{"compound": "Hg2NbCl5", "space_group": "I4mm", "method": "r2SCAN+rVV10", "minimum niobium–chlorine bond distance d_min [Å]": 2.25, "minimum Hg–Hg interatomic distance [Å]": 2.79}
{"compound": "KInAs", "space_group": "C2/m", "method": "r2SCAN+rVV10", "minimum indium–arsenic bond distance d_min [Å]": 2.72, "minimum potassium–arsenic bond distance d_min [Å]": 3.28}
{"compound": "RbNaTiF6 (rubidium sodium titanium fluoride)", "space_group": "P312, No. 149", "method": "r2SCAN", "minimum titanium–fluorine bond distance d_min [Å]": 1.88, "minimum sodium–fluorine bond distance d_min [Å]": 2.28, "minimum rubidium–fluorine bond distance d_min [Å]": 2.82}
{"compound": "Fe3Nb(PO4)6", "space_group": "R3, No. 146", "method": "r2SCAN+U", "minimum phosphorus–oxygen bond distance d_min [Å]": 1.52, "minimum niobium–oxygen bond distance d_min [Å]": 1.95, "minimum iron–oxygen bond distance d_min [Å]": 1.96}
{"compound": "C6H8FNO2", "space_group": "P2_12_12_1, No. 19", "method": "r2SCAN+rVV10", "minimum hydrogen–nitrogen bond distance d_min [Å]": 1.02, "minimum carbon–hydrogen bond distance d_min [Å]": 1.09, "minimum carbon–oxygen bond distance d_min [Å]": 1.41, "minimum carbon–fluorine bond distance d_min [Å]": 1.42}
{"compound": "Ti3TaMo", "space_group": "C2/m", "method": "r2SCAN", "minimum titanium–molybdenum bond distance d_min [Å]": 2.66, "minimum tantalum–molybdenum bond distance d_min [Å]": 2.70, "minimum Ti–Ti interatomic distance [Å]": 2.83}
{"compound": "Pd5PtSn2", "space_group": "Pbam", "method": "r2SCAN", "minimum Pd–Pd interatomic distance [Å]": 2.82, "minimum platinum–tin bond distance d_min [Å]": 2.82}
{"compound": "Ba2Pd6SnSi (barium palladium tin silicide)", "space_group": "C2/m, No. 12", "method": "r2SCAN", "minimum palladium–silicon bond distance d_min [Å]": 2.39, "minimum palladium–tin bond distance d_min [Å]": 2.67, "minimum barium–palladium bond distance d_min [Å]": 3.21}
{"compound": "TlMo3Te3 (thallium molybdenum telluride)", "space_group": "P6_3/m, No. 176", "method": "r2SCAN+rVV10", "minimum Mo–Mo interatomic distance [Å]": 2.63, "minimum molybdenum–tellurium bond distance d_min [Å]": 2.82, "minimum thallium–tellurium bond distance d_min [Å]": 3.56}
{"compound": "La2Rh2Al", "space_group": "Cmce", "method": "r2SCAN", "minimum rhodium–aluminum bond distance d_min [Å]": 2.54, "minimum lanthanum–rhodium bond distance d_min [Å]": 2.86}
{"compound": "Sc-Cu-Al compound Sc2CuAl", "space_group": "P4/mmm, No. 123", "method": "r2SCAN", "minimum scandium–copper bond distance d_min [Å]": 2.80, "minimum scandium–aluminum bond distance d_min [Å]": 2.95}
{"compound": "MnZr2TaO8 (manganese zirconium tantalum oxide)", "space_group": "C2/m, No. 12", "method": "r2SCAN+U", "minimum tantalum–oxygen bond distance d_min [Å]": 1.95, "minimum manganese–oxygen bond distance d_min [Å]": 1.96, "minimum zirconium–oxygen bond distance d_min [Å]": 2.05}
{"compound": "Sr-In compound SrIn", "space_group": "Cmcm, No. 63", "method": "r2SCAN", "minimum In–In interatomic distance [Å]": 3.08, "minimum strontium–indium bond distance d_min [Å]": 3.47}
{"compound": "Cs2BeO2 (cesium beryllium oxide)", "space_group": "C2/m, No. 12", "method": "r2SCAN", "minimum beryllium–oxygen bond distance d_min [Å]": 1.50, "minimum cesium–oxygen bond distance d_min [Å]": 2.84}
{"compound": "SnIrSe", "space_group": "P21/c", "method": "r2SCAN", "minimum iridium–selenium bond distance d_min [Å]": 2.46, "minimum tin–iridium bond distance d_min [Å]": 2.65}
{"compound": "Ba2InTiSe5 (barium indium titanium selenide)", "space_group": "Cmc2_1, No. 36", "method": "r2SCAN+rVV10", "minimum titanium–selenium bond distance d_min [Å]": 2.47, "minimum indium–selenium bond distance d_min [Å]": 2.52, "minimum barium–selenium bond distance d_min [Å]": 3.21}